Calculated properties

compound & space group & method & result \\
\hline
AuPrSb₂ & P4/nmm & r2SCAN+rVV10 & average interband ε₂ between 800 and 2500 nm 21 \\
ZrSeSBr₂ & P-1 & r2SCAN + SOC & r2SCAN+SOC band gap 1.54 eV \\